r²SCAN predicts that a Si dangling bond (backed by two N and one O) with As in place of the Si near the interface of SiO2 on Si3N4 (0.7 Å into the amorphous Si3N4 from interface 2) (remark: one site in one model; the glass itself may hold the carrier; the same calculation in HSE06 missed its lab check) has a defect level (-1/-2) above EV of a-Si3N4 of 2.93 eV.